Calculated properties

| formula | symmetry | system | functional | remark | result |
|---|---|---|---|---|---|
| SiH2Cl2 on the fluorinated rutile GeO2(110) surface carrying 5.6 terminal and 5.6 bridging F atoms per nm² | - | coverage 0.93 per nm², reacted: split into SiHFCl2 (with F from the surface, unbound) and H (on Ge), 1 Si-H bond opened | r²SCAN+rVV10 | not checked against measurements; depends on the slab's thickness; other products may be lower | ΔE_ads, reactive, from the gas phase (exothermic < 0) -1.27 eV |
| OH-terminated amorphous InGaZnO4 (6.9 OH nm⁻²) | - | band of the symmetric C-H stretch of CH3 bonded to C (3 modes per cell) at the reacting site before the step O-SiH2(NHtBu)* + H2O → O-SiH2(OH)* + tBuNH2 (earlier: SiH2(NHtBu)2 binds at O-H and loses NHtBu as tBuNH2), 1.2 nm² cell | PBEsol | such values missed their lab check in r2SCAN+rVV10; one small patch, and a learned potential made the glass | harmonic vibrational frequency (intensity-weighted average) 2933 cm-1 |
| Cl2 adsorbed on bare Si0.5Ge0.5(100), with buckled dimers (p(2×2)) | - | coverage 0.82 per nm², reacted: split into 2 × Cl (on Si), 1 Cl-Cl bond opened | r²SCAN+rVV10 | one random arrangement of the alloy | nonlocal dispersion component of E_ads -0.17 eV |
| the reaction HCOOH* → COOH* + H* on Mo(321) precovered with 9.0 CO per nm² | - | 1.11 nm² cell | optB88-vdW//rev-vdW-DF2 | the same calculation in rev-vdW-DF2 missed its lab check on clean surfaces' barriers; the surface itself rearranges; the layer has a lower arrangement that the search missed; the layer rearranges into a higher form than its reference, and a lower one may exist; the search may have missed a lower arrangement of the layer | activation energy from the adsorbed reactant 0.53 eV |
| CpH adsorbed on Al/Cu-terminated η2-CuAl(001) (axes b < c < a) | - | - | rev-vdW-DF2 | this method missed its lab check | adsorption energy, with more negative values meaning stronger binding -1.64 eV; formation energy referenced to gas-phase CH4 and H2 4.36 eV |
| one rhodium atom incorporated on the silicon sublattice of Ti5Si3 at 2.6 Å below the Si/Ti-terminated (0001) face | - | - | rev-vdW-DF2 | this method missed its lab check on pure metals | substitutional formation energy E_form (Rh supplied by solid rhodium, Si removed to solid silicon) 0.77 eV; solute segregation energy (zero at the corresponding site 5.1 Å deep, negative where this site is more stable) -0.35 eV |
| the aqueous cleavage of the Si-H bond of Si(OSiH3)3-H (a cluster model of silicon's native oxide) by water (helped by ethylenediamine) | - | 3 further explicit waters, etchant at 1 mol/L, associative path | r²SCAN-D4/SMD//B3LYP-D4 | this method missed its lab check | reactant-complex free energy at 25 °C, referenced to the free reactants 25.6 kJ/mol; Gibbs free energy of the first transition state (Si-O bond formation and H transfer) relative to the separated reactants at 25 °C 53.6 kJ/mol; G_rel of the intermediate (adduct, 25 °C, separated reactants as reference) 16.1 kJ/mol; Gibbs free energy of TS2 (Si–H cleavage and 2 H transfers) relative to the separated reactants at 25 °C 39.4 kJ/mol |
| RuTi | Pm-3m | Au on Ti's site, rich limits set by the pure elements or spontaneous vacancies, ignoring other compounds | optB86b-vdW on r²SCAN geometries | not checked against measurements; may not be converged with the cell's size | Au impurity formation energy in the Ru-rich limit, referenced to bulk Au 0.55 eV; Au impurity formation energy in the Ti-rich limit, referenced to bulk Au 2.08 eV |
| amorphous oxide with a metal composition of In:Ga:Zn = 2:1:2 | - | Ga atom (bonded to 4 O; 3.82 Å from the defect) at an O vacancy (charge 0; the missing O was bonded to 1 In, 1 Ga and 1 Zn; nearest metals Ga at 1.6 Å, In at 1.6 Å, Zn at 2.0 Å, In at 3.3 Å and Zn at 3.4 Å) | r2SCAN | such values missed their lab check; a learned potential made the glass | NQCC C_Q for Ga-71 27.9 MHz; η (EFG) 0.13 |
| Si-rich hydrogenated amorphous silicon nitride (a-SiN:H, 13 at.% H, Si52N56H16 supercell) | - | reaction Si-H + H2 → Si-H + H2 of one molecule with one Si-H bond, at one 1.48 Å bond picked as typical, with the attacked Si bonded to 1 H and 3 N, and the leaving H to 1 Si | rev-vdW-DF2 on r²SCAN+rVV10 geometries | barely checked against measurements; the glass is a bond-switching model; other bonds change too; probably about 0.2 eV too low, to judge by coupled cluster on molecules | E(TS) − E(free molecule) − E(empty glass) 2.41 eV; ΔE‡ relative to the molecule's lowest minimum beside the bond 2.50 eV |
| B substituting for Si at the coincidence interface of tetragonal MoSi2(110) with Ti(0001) | - | one solute atom per 0.71 nm², matched at 4:9 surface cells, rotated by 0.1°, Ti strained by 2.8% and 2.5% | r2SCAN | this method missed its lab check; an idealized interface, with no sites tried inside the Ti; a lower structure may exist; a lower, rearranged form isn't counted; the conductor would break within itself first | Rice-Wang strengthening energy per solute atom (positive = strengthening, negative = embrittling), solute remaining on the MoSi2 surface 0.76 eV; change in ideal work of separation per unit area on solute segregation, solute remaining on the MoSi2 surface 0.17 J m⁻² |
| interstitially incorporated H close to where the SiO2 film meets the 4H-SiC(1-100) substrate | - | 1.8 Å into the amorphous SiO2 from interface 2, bonded to 1 O at charge +1, bonded to 1 C at charge -1 | HSE06 | one site in one model; the H stays a proton, with its electrons on the stack's own atoms; not converged with the cell's size; its depth differs with its charge; this method missed its lab check; includes rebonding | vertical 0-to--1 level measured from the valence band maximum of 4H-SiC 2.52 eV; E_rel (q: 0 → -1, after the vertical transition) 1.57 eV; mass-weighted displacement ΔQ between charge states 0 and -1 6.0 amu^½ Å |
| GaN(10-10), with one NH2 on each top Ga and one H on each top N, after adsorbing 8.1 HF per nm² | - | 0.99 nm² cell | r²SCAN+rVV10 | - | Q_Bader (mean) of added H bound to 1 N 0.46 e; d_H-N (avg.), added H bound to 1 N 1.042 Å |
| O vacancy with added NH near the interface of orthorhombic HfO2(100) on amorphous SiO2 | - | 0.7 Å into the orthorhombic HfO2 from interface 1 | HSE06 | one site in one model; a metastable level; this method missed its lab check | (+1/0) charge transition level above the VBM of orthorhombic HfO2 2.00 eV |
| monoclinic ZrO2 | - | In_Zr | r²SCAN with HSE06 band edges | a further charge may be stable; this method missed its lab check | maximum stable charge state 1 e; lowest stable charge state q -1 e |
| amorphous In-Ga-O with In:Ga = 2:1 | - | Ga atom (bonded to 4 O at 1.80 to 1.89 Å) (the lower in coupling of 2 such), defect-free, quenched sample 6 | r2SCAN | such values missed their lab check; a learned potential made the glass | NQCC C_Q for Ga-71 16.8 MHz; η (EFG) 0.60 |
| Y2O3 | Ia-3, No. 206 | bixbyite-type structure, in shear on (011) along [100], other stresses relaxed | RPBE | not checked against measurements; earlier instabilities weren't tested | engineering shear strain at peak shear stress 22 % |
| HfF4(100) with one added HfF4 unit | - | reaction HfH2* + 2 F* → HfH2F2(g) at the added Hf atom (originally bonded to 6 F), 1.52 nm² cell | ωB97M-V//r²SCAN+rVV10 | not checked against measurements | E_des of the etch product 2.32 eV |
| Co_Pd in free-standing monolayer penta-PdS2 | - | - | r²SCAN+rVV10 | not checked against measurements | formation energy when neutral (from hcp Co and fcc Pd) 0.32 eV |
| α-Al2O3 | - | Y_Al–Y_Al, charge -1, spin 1/2, about C1 symmetry, nucleus: Y with 7 O at 2.09 to 3.02 Å, part of the defect, 3.25 Å from the atom with the most spin | PBEsol on HSE06 geometries | hardly checked against measurements for such a metal; the orbital term is left out, and may be large; the isotropic part lacks core polarization | A_iso(⁸⁹Y) -33.9 MHz; ⁸⁹Y uniaxial hyperfine constant (A∥ − a_iso)/2 -2.97 MHz |
| Ca-doped polar orthorhombic Hf0.75Zr0.25O2 (Pca2₁) with Ca on 6.25% of cation sites and charge-compensating vacancies on 3.12% of O sites | - | stress-free, one quasi-random Hf23Zr7Ca2O62 cell, uniform polarization reversal through the tetragonal structure | LDA | the same calculation in r2SCAN+rVV10 missed its lab check; the tetragonal structure is distorted; real films switch at far lower fields | intrinsic E_c from the steepest slope of the path (forward) 12.1 MV/cm; E_c,int from the path's maximum slope, backward direction 12.1 MV/cm |
| O vacancy near the interface of amorphous Al2O3 on one-layer MoS2 | - | 2.1 Å into the amorphous Al2O3 from interface 1, at a site bonded to 3 Al | HSE06+D3(BJ) | one site in one model; a metastable level; not converged with the cell's size; this method missed its lab check; includes rebonding | vertical level for charge 0 → +1 above the VBM of monolayer MoS2 0.18 eV; E_rel (q: 0 → +1, after the vertical transition) 1.48 eV; mass-weighted displacement ΔQ between charge states +1 and 0 3.4 amu^½ Å |
| gas-phase oxidative addition IrCp + CH4 → IrH(CH3)Cp | - | - | r²SCAN-D4//ωB97X-D3(BJ) | the same calculation in ωB97M-V missed its lab check on activation energies; DFT didn't confirm the whole path; strong spin-orbit coupling is left out | relative enthalpy ΔH of the singlet TS in step 2 of 2 at 298 K (separated reactants as zero) -39.7 kJ/mol |
| OH- and H-passivated Si(100)-2×1 (one of each per dimer, OH lining one side of the row and H the other) | - | C atom (bonded to 3 H and C; one of 4 alike) of intact adsorbed Hf(NEtMe)4, coverage 0.42 per nm² | PBEsol ΔSCF on r²SCAN+rVV10 geometries | its lab check passed, but had no case like this; the surface is metastable, as it has a lower form; at best metastable, as a reacted form is lower | binding energy E_b of the carbon 1s level with respect to the vacuum level of the surface without adsorbates (calibrated to one measured line) 289.48 eV |
| Mg at the Σ7 (321)[-111] symmetric tilt grain boundary in fcc Ir | - | substituting for Ir, 3.62 solute atoms per nm² | PBEsol+SOC + Landauer transport | the same calculation in r2SCAN missed its lab check on pure metals' clean boundaries; the solute changed the boundary's structure; may not be converged | solute contribution to the specific grain boundary resistance 0.152 fΩ m²; area-specific resistance 0.895 fΩ m²; R̄ 63.1 %; areal Landauer conductance 0.7049 ×10¹⁵ S/m² |
| polar orthorhombic HfO2 | Pca2_1, No. 29 | Al_Hf–N_O, charge +1, spin 1/2, on the O site with 3 Hf at a mean 2.10 Å, about C1 symmetry, nucleus: O with 3 Hf at 2.03 to 2.13 Å, 2.59 Å from the atom with the most spin | PBEsol on HSE06 geometries | the electron may be partly the host's own | ¹⁷O Fermi contact term -8.68 MHz; ¹⁷O dipolar hyperfine coupling T (A∥ = a_iso + 2T) -6.73 MHz; ¹⁷O quadrupole coupling constant 1.42 MHz; ∫(ρ↑ − ρ↓) dV over the atom's Voronoi cell 0.042 electrons |
| the reaction Rh(CH3C(O)CHC(CH2)O)(acac)2* → Rh(acac)2* + CH3C(O)CHC(CH2)O* on Rh(100) | - | acac: acetylacetonate | optB88-vdW//rev-vdW-DF2 | the same calculation in rev-vdW-DF2 missed its lab check; close to its periodic image, so may depend on the cell's size; the barrier may be too low, as DFT didn't follow the whole path | activation energy from the adsorbed reactant 1.05 eV |
| amorphous In-Ga-Zn oxide (In:Ga:Zn = 3:2:1) | - | Ga atom (bonded to 5 O at 1.85 to 2.07 Å), defect-free, quenched sample 7 | r2SCAN | such values missed their lab check; a learned potential made the glass | NQCC C_Q for Ga-71 -26.9 MHz; η (EFG) 0.28 |
| pristine rutile SnO2(110) | - | etch step *SnCl2 + HCl(g) → *SnCl2-Cl + H (on 1 O) (HCl splitting its H-Cl bond; once the site has reacted with 2 HCl), 1.29 nm² cell | r²SCAN+rVV10 | not checked against measurements; a lower path may exist; a surface atom is also pulled from its site; no saddle was found; sensitive to the slab's thickness; the barrier from the intact adsorbed state is unknown | energy barrier measured from the path's initial state 0.00 eV |
| amorphous In-Zn-O with In:Zn = 1:2 | - | O atom (of a hydroxyl; neighbours Zn at 2.05 Å (which has 4 O), Zn at 2.10 Å (5 O), In at 2.30 Å (6 O); H at 0.969 Å; 0.97 Å from the defect) at interstitial H (charge +1; as a hydroxyl; nearest metals Zn at 2.4 Å, Zn at 2.5 Å, Zn at 2.6 Å, Zn at 2.7 Å and In at 2.7 Å) | LAK ΔSCF on r²SCAN geometries | a learned potential made the glass; without the cell's charged background, about 0.2 eV higher per unit of positive charge | XPS chemical shift ΔE_b of the O 1s level relative to its mean in the defect-free film 2.17 eV |
| Ni at the Σ7 (0001) twist GB in hcp Ru | - | substituting for Ru 3.2 Å from the boundary plane, one solute atom per 1.33 nm² | r2SCAN | this method missed its lab check | ΔE_seg (bulk Ru substitutional reference, negative = exothermic segregation) 0.03 eV |
| gaseous Cu(nacnac)(SMe2) | - | name: (dimethyl sulfide)(N,N'-dimethyl-2,4-pentanediiminato)copper | G0W0@ωB97X-D3(BJ)//ωB97X-D3(BJ) | not checked against measurements | binding energy of occupied level 1, counted from the highest, with levels of like energy grouped 6.4 eV; binding energy of occupied level 2, counted from the highest, with levels of like energy grouped 6.6 eV; binding energy of occupied level 3, counted from the highest, with levels of like energy grouped 7.4 eV; binding energy of occupied level 4, counted from the highest, with levels of like energy grouped 7.8 eV; binding energy of occupied level 5, counted from the highest, with levels of like energy grouped 7.9 eV; binding energy of occupied level 6, counted from the highest, with levels of like energy grouped 8.1 eV |